Relaxed structures from a DFT study of these cases:
- an O vacancy with added H near the interface of monoclinic HfO2(001) on amorphous SiO2
- an O vacancy near the interface of monoclinic HfO2(001) on amorphous SiO2

They can include metastable forms and reference structures, such as a clean host or a free molecule. Learned potentials proposed many of the starting structures, and made any amorphous part.

A periodic cell (HHf50O177Si39, net moment 1 μB), relaxed in HSE06:
267
Lattice="11.4649 0 0 0.1224 11.5557 0 0 0 26.6217" pbc="T T T"
O 10.487 1.836 0.115
O 0.522 4.086 0.059
O 2.871 8.653 0.091
O 7.942 8.84 0.12
O 3.441 11.331 0.082
O 1.175 6.742 0.216
O 6.16 4.165 0.32
O 2.776 2.307 0.517
O 9.631 5.305 0.531
O 0.582 9.314 0.516
O 7.438 0.257 0.653
Hf 5.666 11.405 0.714
O 5.462 7.036 0.753
Hf 3.556 6.802 0.948
Hf 9.996 9.023 0.982
Hf 0.778 2.238 1.225
Hf 7.758 4.493 1.263
Hf 9.112 0.792 1.419
Hf 4.721 3.21 1.397
Hf 0.131 5.593 1.59
Hf 2.405 10.11 1.552
Hf 6.822 8 1.695
O 1.186 0.321 1.777
O 8.303 2.688 1.827
O 3.62 4.928 1.765
O 5.871 9.735 1.919
O 10.626 7.357 2.012
O 5.475 1.47 2.378
O 10.122 10.697 2.409
O 0.906 3.782 2.547
O 7.746 6.171 2.483
O 3.285 8.369 2.57
O 10.816 1.753 2.742
O 8.62 8.669 2.737
O 3.878 10.98 2.737
O 6.301 4.031 2.837
O 1.667 6.277 2.834
O 3.538 2.875 3.219
O 10.325 5.12 3.236
O 8.145 0.563 3.312
O 1.252 9.752 3.273
O 5.877 7.576 3.498
Hf 0.209 0.008 3.654
Hf 7.136 2.293 3.695
Hf 2.618 4.627 3.701
Hf 9.499 6.97 3.712
Hf 4.833 9.352 3.776
Hf 3.965 1.058 4.019
Hf 1.773 7.947 4.134
Hf 8.664 10.3 4.121
Hf 10.861 3.352 4.159
Hf 6.313 5.696 4.183
O 1.924 0.824 4.393
O 8.853 3.044 4.51
O 4.327 5.386 4.5
O 6.66 10.017 4.473
O 11.224 7.572 4.571
O 5.867 1.308 5.053
O 1.299 3.645 5.104
O 8.221 5.925 5.134
O 10.556 10.546 5.053
O 3.638 8.22 5.155
O 11.146 1.465 5.341
O 4.279 10.823 5.282
O 6.602 3.779 5.394
O 2.066 6.072 5.423
O 8.941 8.377 5.396
O 3.594 2.077 5.891
O 1.387 8.97 5.931
O 10.495 4.38 5.965
O 8.285 11.229 5.97
O 5.969 6.64 6.059
Hf 1.6 1.733 6.28
Hf 8.485 4.032 6.342
Hf 10.878 8.629 6.342
Hf 6.218 10.961 6.258
Hf 3.927 6.361 6.378
Hf 9.898 0.405 6.713
Hf 5.311 2.753 6.723
Hf 3.183 9.656 6.725
Hf 0.773 5.063 6.787
Hf 7.746 7.289 6.786
O 2.177 11.454 7.048
O 8.958 2.219 7.126
O 4.383 4.548 7.159
O 11.309 6.857 7.241
H 6.784 9.114 7.16
O 6.191 1.065 7.679
O 1.649 3.359 7.714
O 10.888 10.271 7.654
O 8.575 5.653 7.762
O 4.024 7.939 7.787
O 0.115 1.284 7.945
O 7.032 3.634 7.999
O 2.444 5.92 8.044
O 9.34 8.192 8.034
O 4.859 10.485 7.951
O 8.851 0.091 8.539
O 4.263 2.435 8.54
O 2.043 9.301 8.504
O 11.154 4.708 8.623
O 6.687 7.066 8.65
Hf 7.906 1.866 8.898
Hf 1.113 11.105 8.861
Hf 3.321 4.212 8.973
Hf 5.636 8.783 8.989
Hf 10.242 6.513 9.072
Hf 4.721 0.604 9.284
Hf 0.161 2.888 9.368
Hf 7.095 5.209 9.438
Hf 9.386 9.833 9.356
Hf 2.489 7.56 9.451
O 2.726 0.247 9.67
O 7.38 9.552 9.685
O 9.636 2.445 9.864
O 5.098 4.904 9.864
O 0.533 7.107 9.924
O 11.268 10.131 10.201
O 6.597 0.837 10.267
O 2.02 3.183 10.307
O 8.959 5.38 10.389
O 4.439 7.741 10.399
O 0.476 0.991 10.541
O 7.332 3.296 10.53
O 5.136 10.224 10.532
O 2.842 5.601 10.646
O 9.699 7.912 10.732
O 4.328 1.628 11.063
O 2.119 8.831 11.116
O 8.974 10.931 11.14
O 11.252 3.869 11.252
Hf 2.329 1.211 11.517
O 6.716 6.116 11.508
Hf 9.22 3.624 11.581
Hf 4.71 5.91 11.642
Hf 7.062 10.461 11.597
Hf 0.119 8.251 11.714
Hf 6.135 2.199 11.8
Hf 10.763 11.529 11.822
Hf 3.851 9.471 11.921
Hf 1.552 4.588 12.033
O 7.506 8.746 12.342
Hf 8.414 7.027 12.381
O 3.032 11.15 12.357
O 5.013 3.86 12.498
O 1.462 6.867 12.576
O 11.021 9.837 12.71
O 9.638 1.646 12.789
O 2.545 2.888 12.844
O 7.21 0.668 12.88
O 7.621 3.068 13.04
O 4.005 7.696 13
O 0.691 0.648 13.145
O 9.345 4.948 13.079
O 5.465 10.507 13.095
O 10.484 7.069 13.178
O 3.282 5.381 13.282
Si 3.996 3.106 13.546
O 4.785 1.602 13.598
Si 8.255 1.701 13.644
Si 2.714 6.874 13.595
O 0.466 4.772 13.651
Si 10.582 5.578 13.935
Si 5.037 0.056 14.239
O 1.605 9.819 14.266
O 8.068 6.938 14.359
Si 0.826 11.278 14.46
O 3.889 3.504 15.062
O 2.303 7.405 15.068
O 10.787 11.017 15.059
O 3.927 11.058 15.079
O 8.202 1.683 15.267
O 6.139 0.26 15.388
O 10.402 5.372 15.534
Si 1.616 8.799 15.539
O 8.969 9.105 15.558
O 1.512 0.405 15.709
Si 8.227 7.661 15.772
O 11.537 8.649 15.963
Si 10.354 9.772 16.012
Si 6.893 1.395 16.235
Si 2.898 11.13 16.303
O 6.004 2.75 16.435
O 6.773 7.864 16.422
Si 4.606 3.586 16.492
O 2.457 9.601 16.678
O 4.765 5.164 16.773
O 9.028 6.882 16.976
Si 10.252 5.838 17.072
O 3.539 2.972 17.523
O 10.23 10.323 17.507
O 3.401 0.329 17.57
O 0.151 6.553 17.566
O 7.204 0.785 17.697
O 4.575 7.713 17.654
Si 6.084 8.321 17.791
Si 4.197 6.155 17.927
O 6.319 9.907 17.882
O 2.619 6.004 18.126
O 10.014 4.675 18.218
Si 3.075 1.698 18.38
O 1.501 1.724 18.702
Si 7.032 11.093 18.718
Si 1.196 6.369 18.774
Si 10.063 10.594 19.074
O 6.65 7.697 19.189
O 4.973 5.665 19.253
O 10.743 0.383 19.441
O 8.468 10.704 19.375
O 1.316 7.719 19.632
O 3.972 1.731 19.703
Si 10.706 4.381 19.688
O 0.649 5.181 19.722
Si 0.385 1.475 19.853
O 10.745 9.396 19.926
O 5.952 11.402 19.874
O 11.016 2.837 19.999
Si 6.134 6.436 20.056
O 7.371 5.455 20.325
Si 0.722 8.921 20.502
O 1.818 10.124 20.46
Si 4.818 0.792 20.695
O 9.785 4.868 20.927
O 1.185 1.001 21.201
O 5.828 1.722 21.529
O 5.451 6.829 21.481
Si 8.319 5.02 21.556
Si 2.195 11.237 21.589
O 3.8 11.545 21.558
O 5.223 4.203 21.996
O 0.542 8.484 22.055
O 7.745 3.601 22.153
Si 6.245 3.008 22.385
Si 5.027 5.708 22.57
O 8.286 6.202 22.686
O 1.709 10.61 23.023
O 3.536 5.827 23.111
Si 0.738 9.336 23.413
O 6.059 2.485 23.915
O 5.996 5.853 23.854
Si 7.391 6.619 23.99
O 10.768 9.817 23.955
O 10.126 0.701 24.341
O 7.113 8.179 24.265
O 11.222 2.988 24.426
O 1.707 4.666 24.372
O 8.271 10.417 24.51
O 3.529 1.447 24.593
Si 3.214 5.176 24.568
O 1.326 8.413 24.6
O 10.713 5.505 24.766
Si 9.8 10.767 24.81
Si 4.808 2.439 24.915
O 4.144 3.899 24.947
Si 0.327 4.358 25.072
Si 11.084 1.616 25.217
O 8.149 6.034 25.299
Si 7.269 9.419 25.314
O 1.124 1.09 25.679
O 3.439 6.227 25.712
O 5.94 10.197 25.746
Si 9.684 6.217 25.781
Si 2.761 1.107 25.982
O 10.142 7.721 26.019
Si 1.373 8.221 26.198
O 5.204 1.836 26.385
O 9.965 10.765 26.427

A periodic cell (HHf50O177Si39, charge -1), relaxed in HSE06:
267
Lattice="11.4649 0 0 0.1224 11.5557 0 0 0 26.6217" pbc="T T T"
O 10.494 1.816 0.112
O 0.521 4.071 0.054
O 2.865 8.638 0.088
O 7.937 8.827 0.109
O 3.45 11.317 0.091
O 1.165 6.728 0.206
O 6.156 4.15 0.305
O 2.771 2.292 0.506
O 9.63 5.287 0.517
O 0.578 9.302 0.515
O 7.449 0.249 0.628
O 5.434 7.04 0.741
Hf 5.679 11.402 0.714
Hf 3.533 6.783 0.962
Hf 9.989 9.011 0.986
Hf 0.778 2.22 1.232
Hf 7.755 4.474 1.251
Hf 9.113 0.781 1.425
Hf 4.725 3.189 1.399
Hf 0.122 5.577 1.59
Hf 2.404 10.091 1.561
Hf 6.811 7.982 1.683
O 1.19 0.308 1.777
O 8.308 2.674 1.814
O 3.618 4.899 1.757
O 5.881 9.738 1.919
O 10.618 7.342 1.998
O 5.466 1.437 2.354
O 7.731 6.159 2.446
O 10.117 10.681 2.396
O 0.9 3.765 2.542
O 3.277 8.352 2.563
O 10.813 1.735 2.74
O 8.609 8.658 2.727
O 6.293 4.004 2.818
O 1.673 6.258 2.813
O 3.865 10.952 2.771
O 3.541 2.844 3.221
O 10.316 5.106 3.219
O 8.132 0.546 3.305
O 1.238 9.732 3.264
O 5.868 7.562 3.476
Hf 7.132 2.284 3.703
Hf 2.616 4.606 3.701
Hf 9.483 6.96 3.713
Hf 0.326 11.548 3.661
Hf 4.844 9.345 3.774
Hf 3.97 1.037 4.046
Hf 1.754 7.924 4.132
Hf 8.638 10.285 4.13
Hf 10.849 3.345 4.163
Hf 6.303 5.676 4.171
O 1.925 0.787 4.401
O 8.848 3.034 4.504
O 4.312 5.375 4.477
O 6.658 9.972 4.518
O 11.208 7.548 4.561
O 5.844 1.339 5.023
O 10.531 10.553 5.042
O 1.297 3.636 5.097
O 8.21 5.919 5.09
O 3.627 8.233 5.145
O 11.142 1.464 5.335
O 4.366 10.723 5.333
O 6.602 3.785 5.377
O 2.06 6.072 5.407
O 8.939 8.383 5.381
O 3.575 2.047 5.897
O 1.343 8.958 5.9
O 10.492 4.384 5.951
O 5.951 6.596 6.025
O 8.275 11.239 5.982
Hf 1.582 1.729 6.286
Hf 8.473 4.062 6.341
Hf 10.845 8.624 6.347
Hf 3.921 6.367 6.38
Hf 6.288 10.884 6.406
Hf 9.899 0.415 6.725
Hf 5.301 2.75 6.705
Hf 3.112 9.643 6.729
Hf 0.771 5.066 6.789
Hf 7.677 7.349 6.78
O 2.088 11.429 7.011
O 8.957 2.234 7.117
O 4.366 4.544 7.135
O 11.307 6.858 7.233
O 10.873 10.278 7.634
O 6.188 1.103 7.651
O 1.643 3.354 7.707
O 8.566 5.67 7.752
O 3.98 7.945 7.774
O 0.097 1.295 7.949
O 4.628 10.53 7.896
O 7.026 3.652 7.979
O 2.439 5.909 8.029
O 9.34 8.202 8.039
H 6.883 10.379 8.138
O 4.273 2.438 8.533
O 1.979 9.292 8.485
O 8.866 0.11 8.559
O 11.151 4.711 8.611
O 6.655 7.065 8.611
Hf 7.905 1.891 8.895
Hf 5.771 8.91 8.851
Hf 1.093 11.103 8.861
Hf 3.337 4.208 8.963
Hf 10.247 6.524 9.07
Hf 4.749 0.572 9.262
Hf 0.164 2.898 9.367
Hf 7.109 5.243 9.402
Hf 2.522 7.567 9.432
Hf 9.347 9.838 9.376
O 2.715 0.265 9.643
O 5.109 4.932 9.841
O 9.64 2.459 9.865
O 0.543 7.107 9.914
O 7.47 9.288 9.954
O 6.625 0.858 10.248
O 11.235 10.133 10.188
O 2.025 3.193 10.297
O 8.966 5.376 10.364
O 4.431 7.775 10.393
O 0.476 0.997 10.543
O 7.332 3.321 10.514
O 5.196 10.284 10.493
O 2.846 5.61 10.623
O 9.727 7.883 10.771
O 4.338 1.628 11.041
O 2.115 8.859 11.082
O 11.263 3.888 11.247
O 8.971 10.969 11.151
Hf 2.348 1.216 11.491
O 6.735 6.19 11.509
Hf 9.219 3.652 11.561
Hf 4.728 5.976 11.589
Hf 0.133 8.258 11.702
Hf 7.096 10.417 11.657
Hf 6.142 2.203 11.77
Hf 3.87 9.478 11.841
Hf 10.767 11.545 11.821
Hf 1.569 4.605 12.012
O 3.029 11.147 12.321
Hf 8.431 7.064 12.423
O 5.03 3.871 12.466
O 1.48 6.886 12.559
O 7.638 8.821 12.591
O 11.047 9.852 12.702
O 9.647 1.651 12.797
O 2.558 2.906 12.825
O 7.204 0.68 12.887
O 7.633 3.083 13.019
O 4.01 7.753 12.993
O 9.378 4.964 13.066
O 5.449 10.505 13.088
O 0.688 0.655 13.163
O 10.506 7.095 13.226
O 3.317 5.416 13.25
Si 4.015 3.129 13.512
O 4.792 1.617 13.579
Si 8.256 1.715 13.63
O 0.499 4.795 13.649
Si 2.736 6.901 13.571
Si 10.607 5.587 13.936
Si 5.028 0.071 14.214
O 1.605 9.818 14.271
O 8.083 6.856 14.407
Si 0.806 11.265 14.458
O 3.906 3.527 15.033
O 2.318 7.402 15.058
O 10.768 10.986 15.058
O 3.9 11.119 15.059
O 8.191 1.696 15.257
O 6.126 0.255 15.378
O 10.419 5.344 15.537
Si 1.636 8.794 15.534
O 8.985 9.048 15.596
O 1.469 0.382 15.736
Si 8.237 7.608 15.798
O 0.1 8.64 15.992
Si 10.364 9.742 16.021
Si 6.886 1.391 16.215
Si 2.886 11.133 16.292
O 5.994 2.742 16.437
O 6.782 7.828 16.447
Si 4.601 3.584 16.471
O 2.494 9.591 16.666
O 4.766 5.157 16.779
O 9.027 6.828 17.012
Si 10.262 5.797 17.073
O 3.521 2.967 17.493
O 10.237 10.311 17.513
O 3.386 0.324 17.57
O 0.155 6.522 17.571
O 7.208 0.778 17.678
O 4.576 7.706 17.667
Si 6.086 8.311 17.798
Si 4.2 6.147 17.932
O 6.326 9.897 17.874
O 2.624 5.991 18.141
O 10.034 4.632 18.223
Si 3.068 1.699 18.364
O 1.498 1.734 18.707
Si 7.035 11.091 18.7
Si 1.197 6.353 18.78
Si 10.064 10.59 19.074
O 6.643 7.702 19.209
O 4.977 5.657 19.259
O 10.746 0.379 19.442
O 8.468 10.707 19.371
O 1.309 7.712 19.625
O 3.972 1.739 19.685
Si 10.714 4.366 19.701
O 0.654 5.171 19.739
Si 0.389 1.467 19.859
O 10.743 9.396 19.938
O 5.951 11.404 19.853
O 11.022 2.826 20.035
Si 6.132 6.433 20.064
O 7.371 5.452 20.325
Si 0.722 8.913 20.5
O 1.823 10.112 20.453
Si 4.819 0.795 20.673
O 9.783 4.863 20.929
O 1.191 0.986 21.202
O 5.83 1.722 21.508
O 5.448 6.822 21.489
O 3.806 11.541 21.538
Si 8.318 5.015 21.557
Si 2.204 11.223 21.583
O 5.217 4.197 21.992
O 0.552 8.47 22.051
O 7.74 3.596 22.151
Si 6.239 3.002 22.379
Si 5.022 5.7 22.575
O 8.283 6.198 22.684
O 1.724 10.592 23.016
O 3.531 5.824 23.113
Si 0.744 9.325 23.41
O 6.051 2.466 23.901
O 5.997 5.836 23.854
O 10.771 9.813 23.933
Si 7.387 6.612 23.99
O 10.124 0.689 24.336
O 7.102 8.171 24.255
O 11.226 2.967 24.424
O 1.698 4.655 24.359
O 8.274 10.398 24.494
O 3.526 1.423 24.59
Si 3.204 5.164 24.567
O 1.324 8.403 24.598
O 10.706 5.486 24.756
Si 9.801 10.752 24.802
Si 4.801 2.422 24.906
O 4.136 3.881 24.917
Si 0.323 4.341 25.07
Si 11.088 1.594 25.217
O 8.148 6.026 25.293
Si 7.266 9.411 25.307
O 1.127 1.056 25.666
O 3.428 6.203 25.718
O 5.94 10.194 25.733
Si 9.684 6.207 25.776
Si 2.76 1.085 25.983
O 10.14 7.712 26.004
Si 1.366 8.21 26.199
O 5.204 1.826 26.373
O 9.968 10.745 26.413

A periodic cell (HHf50O177Si39, charge -1), relaxed in HSE06:
267
Lattice="11.4649 0 0 0.1224 11.5557 0 0 0 26.6217" pbc="T T T"
O 10.506 1.832 0.107
O 0.523 4.086 0.058
O 2.875 8.649 0.096
O 7.936 8.833 0.12
O 3.456 11.328 0.084
O 1.169 6.741 0.204
O 6.158 4.166 0.306
O 2.778 2.305 0.501
O 9.633 5.311 0.524
O 0.585 9.316 0.517
O 7.446 0.238 0.667
Hf 5.667 11.399 0.739
O 5.449 7.01 0.81
Hf 3.537 6.798 0.984
Hf 9.998 9.024 0.984
Hf 0.789 2.238 1.23
Hf 7.752 4.502 1.256
Hf 9.119 0.805 1.417
Hf 4.728 3.207 1.397
Hf 0.127 5.594 1.592
Hf 2.431 10.106 1.569
Hf 6.813 8.009 1.712
O 1.203 0.324 1.772
O 8.315 2.701 1.797
O 3.611 4.909 1.755
O 5.84 9.72 1.911
O 10.628 7.361 2.007
O 5.482 1.462 2.357
O 10.13 10.699 2.393
O 0.908 3.785 2.544
O 7.747 6.175 2.477
O 3.295 8.368 2.577
O 10.825 1.756 2.734
O 8.623 8.678 2.729
O 6.303 4.031 2.826
O 1.685 6.277 2.809
O 3.887 10.974 2.755
O 3.544 2.871 3.213
O 10.331 5.126 3.23
O 8.196 0.602 3.311
O 1.25 9.75 3.263
O 5.928 7.603 3.554
Hf 0.219 0.013 3.651
Hf 7.143 2.304 3.697
Hf 2.622 4.617 3.7
Hf 9.481 6.973 3.718
Hf 4.855 9.346 3.854
Hf 3.984 1.053 4.027
Hf 1.751 7.943 4.122
Hf 8.681 10.32 4.105
Hf 10.858 3.356 4.161
Hf 6.327 5.689 4.198
O 1.924 0.823 4.388
O 6.674 10.151 4.376
O 8.854 3.064 4.504
O 4.328 5.397 4.476
O 11.212 7.559 4.571
O 5.859 1.377 5.02
O 10.569 10.559 5.041
O 1.298 3.633 5.099
O 8.231 5.932 5.115
O 3.567 8.197 5.13
O 11.144 1.472 5.334
O 4.271 10.87 5.3
O 6.61 3.8 5.392
O 2.059 6.049 5.41
O 8.938 8.401 5.387
O 3.583 2.082 5.889
O 1.373 8.976 5.922
O 10.497 4.384 5.96
H 5.438 9.076 6.037
O 8.293 11.235 5.958
O 5.971 6.574 6.084
Hf 1.604 1.719 6.274
Hf 8.48 4.068 6.343
Hf 10.875 8.619 6.341
Hf 6.265 10.789 6.3
Hf 3.93 6.34 6.374
Hf 9.897 0.412 6.701
Hf 5.325 2.714 6.7
Hf 3.201 9.636 6.71
Hf 0.778 5.052 6.781
Hf 7.699 7.384 6.815
O 2.168 11.434 7.039
O 8.96 2.23 7.118
O 4.366 4.515 7.137
O 11.323 6.846 7.236
O 10.878 10.272 7.638
O 6.191 1.01 7.659
O 1.648 3.342 7.711
O 8.562 5.66 7.776
O 4.007 7.913 7.782
O 0.114 1.272 7.94
O 4.833 10.459 7.943
O 7.021 3.618 7.988
O 2.444 5.896 8.036
O 9.37 8.176 8.04
O 8.851 0.093 8.532
O 4.277 2.41 8.53
O 2.041 9.288 8.484
O 11.15 4.691 8.618
O 6.688 7.05 8.684
Hf 1.11 11.084 8.844
Hf 7.9 1.86 8.88
Hf 3.329 4.187 8.955
Hf 5.691 8.79 8.956
Hf 10.242 6.499 9.06
Hf 4.724 0.578 9.271
Hf 9.363 9.833 9.331
Hf 0.161 2.873 9.357
Hf 7.107 5.199 9.419
Hf 2.5 7.547 9.43
O 2.724 0.228 9.664
O 5.1 4.891 9.849
O 7.394 9.514 9.758
O 9.635 2.432 9.861
O 0.534 7.097 9.913
O 11.248 10.114 10.182
O 6.597 0.83 10.256
O 2.021 3.16 10.299
O 8.961 5.365 10.396
O 4.419 7.717 10.401
O 0.476 0.972 10.532
O 7.334 3.285 10.522
O 5.145 10.227 10.528
O 2.834 5.575 10.627
O 9.695 7.886 10.741
O 4.327 1.614 11.056
O 2.109 8.838 11.092
O 8.97 10.937 11.138
O 11.256 3.855 11.249
Hf 2.331 1.196 11.502
O 6.717 6.118 11.513
Hf 9.221 3.617 11.569
Hf 4.71 5.919 11.607
Hf 7.066 10.442 11.616
Hf 0.117 8.243 11.692
Hf 6.135 2.191 11.781
Hf 10.759 11.519 11.805
Hf 3.843 9.462 11.891
Hf 1.558 4.576 12.012
Hf 8.419 7.018 12.375
O 7.54 8.749 12.399
O 3.031 11.142 12.359
O 5.013 3.846 12.482
O 1.464 6.867 12.556
O 11.032 9.832 12.701
O 9.638 1.633 12.79
O 2.544 2.878 12.836
O 7.202 0.663 12.882
O 7.62 3.063 13.031
O 3.998 7.714 13.005
O 0.683 0.641 13.143
O 9.359 4.931 13.079
O 5.459 10.491 13.099
O 10.489 7.064 13.185
O 3.29 5.385 13.259
Si 3.998 3.096 13.527
O 4.779 1.591 13.597
Si 8.252 1.696 13.633
O 0.484 4.774 13.647
Si 2.713 6.873 13.575
Si 10.595 5.57 13.927
Si 5.027 0.046 14.23
O 1.599 9.806 14.264
O 8.072 6.903 14.368
Si 0.812 11.261 14.447
O 3.896 3.511 15.042
O 2.293 7.386 15.058
O 10.775 10.997 15.054
O 3.918 11.058 15.082
O 8.194 1.678 15.26
O 6.127 0.249 15.386
O 10.416 5.358 15.532
Si 1.611 8.781 15.528
O 8.962 9.084 15.57
O 1.491 0.384 15.709
Si 8.226 7.635 15.77
O 11.533 8.63 15.961
Si 10.351 9.753 16.008
Si 6.887 1.386 16.222
Si 2.881 11.113 16.295
O 5.997 2.739 16.435
O 6.773 7.843 16.428
Si 4.6 3.576 16.476
O 2.452 9.581 16.672
O 4.761 5.151 16.778
O 9.025 6.858 16.98
Si 10.255 5.822 17.065
O 3.523 2.955 17.496
O 10.235 10.307 17.506
O 3.376 0.309 17.572
O 0.147 6.543 17.571
O 7.205 0.777 17.686
O 4.572 7.704 17.654
Si 6.08 8.312 17.787
Si 4.194 6.146 17.927
O 6.315 9.899 17.877
O 2.616 5.994 18.131
O 10.019 4.658 18.214
Si 3.063 1.688 18.364
O 1.491 1.729 18.698
Si 7.031 11.087 18.707
Si 1.193 6.361 18.776
Si 10.062 10.586 19.069
O 6.641 7.698 19.193
O 4.968 5.662 19.256
O 10.739 0.379 19.435
O 8.466 10.696 19.367
O 1.314 7.713 19.631
O 3.968 1.73 19.683
Si 10.703 4.374 19.688
O 0.647 5.174 19.727
Si 0.38 1.47 19.849
O 10.745 9.393 19.931
O 5.953 11.404 19.864
O 11.009 2.831 20.008
Si 6.127 6.436 20.06
O 7.367 5.458 20.321
Si 0.724 8.917 20.503
O 1.82 10.12 20.452
Si 4.817 0.797 20.68
O 9.779 4.868 20.922
O 1.183 0.994 21.194
O 5.823 1.735 21.509
O 5.445 6.831 21.482
O 3.801 11.547 21.542
Si 8.315 5.025 21.555
Si 2.198 11.233 21.582
O 5.215 4.21 21.994
O 7.738 3.606 22.148
O 0.552 8.479 22.054
Si 6.237 3.014 22.381
Si 5.024 5.713 22.577
O 8.284 6.212 22.678
O 1.717 10.606 23.014
O 3.537 5.843 23.124
Si 0.743 9.336 23.414
O 6.056 2.48 23.903
O 6.004 5.852 23.851
O 10.769 9.822 23.934
Si 7.394 6.627 23.99
O 10.131 0.702 24.334
O 7.109 8.184 24.262
O 11.243 2.982 24.421
O 1.71 4.681 24.375
O 8.275 10.412 24.503
O 3.535 1.439 24.587
Si 3.217 5.185 24.583
O 1.332 8.421 24.602
O 10.71 5.497 24.759
Si 9.803 10.767 24.804
Si 4.809 2.436 24.914
O 4.146 3.897 24.924
Si 0.331 4.357 25.075
Si 11.1 1.607 25.212
O 8.155 6.035 25.289
Si 7.269 9.424 25.319
O 1.136 1.065 25.657
O 3.452 6.225 25.731
O 5.943 10.207 25.742
Si 9.689 6.221 25.778
Si 2.768 1.097 25.979
O 10.142 7.728 26.003
Si 1.376 8.226 26.204
O 5.21 1.837 26.378
O 9.972 10.761 26.415
